First-principles data

Ra₂AsPH₂ (#6)
functional: r²SCAN
remark: doubtful
mean electronic relative permittivity: 5.783
long-wavelength refractive index (mean over directions): 2.405

CsO (Cmce)
functional: LDA
mean electronic relative permittivity: 3.372
long-wavelength refractive index (mean over directions): 1.836

LuScAs₂O₈ (#82)
functional: PBEsol
mean electronic relative permittivity: 4.445
long-wavelength refractive index (mean over directions): 2.108
birefringence (extraordinary less ordinary index): -0.061

LuSbO3 (R3m)
functional: r²SCAN
mean electronic relative permittivity: 3.837
long-wavelength refractive index (mean over directions): 1.959
birefringence (extraordinary less ordinary index): -0.067

MgAl₂Se₄ (#111)
functional: LDA
mean electronic relative permittivity: 5.827
long-wavelength refractive index (mean over directions): 2.414
birefringence (extraordinary less ordinary index): -0.076

Li6SbAs (P4/mmm), 1 + 1 superlattice
functional: PBEsol
remark: doubtful
mean electronic relative permittivity: 9.529
long-wavelength refractive index (mean over directions): 3.087

ordered In₀.₂₅Ga₀.₅Al₀.₂₅As₀.₅P₀.₅ (#3)
functional: r2SCAN+D4
mean electronic relative permittivity: 9.785
long-wavelength refractive index (mean over directions): 3.128

Mg2Bi2O7 (C2/m)
functional: PBEsol
remark: doubtful: two programs disagree under PBEsol
mean electronic relative permittivity: 6.373
long-wavelength refractive index (mean over directions): 2.524

K2Na2SiO4 (C2/m)
functional: PBEsol
remark: doubtful
mean electronic relative permittivity: 4.135
long-wavelength refractive index (mean over directions): 2.033

ordered CsNaMg₀.₅Zn₀.₅O₂ (#5)
functional: r2SCAN+D3(BJ)-ATM
mean electronic relative permittivity: 3.339
long-wavelength refractive index (mean over directions): 1.827

Fr₂Ga₂As₂O (#12)
functional: PBEsol
remark: doubtful
mean electronic relative permittivity: 7.843
long-wavelength refractive index (mean over directions): 2.800

Al2AsSb (C222)
functional: PBEsol
remark: doubtful
mean electronic relative permittivity: 11.01
mean lattice thermal conductivity at 300 K: 27.09 W/(m K)
mean lattice thermal conductivity at 300 K with a single isotope of each element: 27.45 W/(m K)
long-wavelength refractive index (mean over directions): 3.318

Sc₃AuO₆ (#2)
functional: PBEsol
mean electronic relative permittivity: 5.873
long-wavelength refractive index (mean over directions): 2.423

Cu₂ZnI₂Cl₂ (#35)
functional: r²SCAN
mean electronic relative permittivity: 4.376
long-wavelength refractive index (mean over directions): 2.092

RbIO₃ (#160), at the lattice parameters of KIO₃
functional: PBEsol
mean electronic relative permittivity: 4.261
long-wavelength refractive index (mean over directions): 2.064
birefringence (extraordinary less ordinary index): -0.164

KTlS₃ (#36)
functional: r²SCAN
remark: doubtful
mean electronic relative permittivity: 5.897
long-wavelength refractive index (mean over directions): 2.429

Li2TeSeO6F2 (Cm)
functional: r2SCAN+D4
mean electronic relative permittivity: 2.506
long-wavelength refractive index (mean over directions): 1.583

ordered In₀.₅Al₀.₂₅Ga₀.₂₅Se (#1)
functional: r2SCAN+D4
mean electronic relative permittivity: 8.639
long-wavelength refractive index (mean over directions): 2.939

Ba3SrI4Br4 (Pm)
functional: r2SCAN+D3(BJ)
mean electronic relative permittivity: 3.807
long-wavelength refractive index (mean over directions): 1.951

Ca3Zn3BiSb2H3 (R3)
functional: PBEsol+U
mean electronic relative permittivity: 12.84
long-wavelength refractive index (mean over directions): 3.583

RbMgH₂F (#123)
functional: r2SCAN+D4
mean electronic relative permittivity: 2.864
long-wavelength refractive index (mean over directions): 1.692
birefringence (extraordinary less ordinary index): -0.077

double perovskite K₂LiAlH₆
functional: r²SCAN
mean electronic relative permittivity: 3.263
long-wavelength refractive index (mean over directions): 1.806
birefringence (extraordinary less ordinary index): 0.000

Ba₃SiSe₃SO (#8)
functional: PBEsol
mean electronic relative permittivity: 5.277
long-wavelength refractive index (mean over directions): 2.297

CdHfF₆ (#225)
functional: PBEsol
mean electronic relative permittivity: 2.123
long-wavelength refractive index (mean over directions): 1.457
birefringence (extraordinary less ordinary index): 0.000